Computed values

Within QSGW with the vertex, HgIn$_2$Se$_3$S [R$\bar{3}$m] is found to have a fundamental gap from vertex-corrected quasiparticle self-consistent GW of 0.71 eV and a smallest direct gap in vertex-corrected quasiparticle self-consistent GW of 0.89 eV.